Calculations on the (0 1 0) face of monoclinic CSi2N4 (space group P21/m) (4.1 Å film) with HSE06@PBE yield an electron affinity of 4.41 eV.
Calculations on the (1 0 0) face of tetragonal Al2NiNb (space group I-4m2) (7.5 Å film) with DFT (PBE) yield a density of states within about 0.2 eV of the Fermi level of 0.895 states/eV per atom.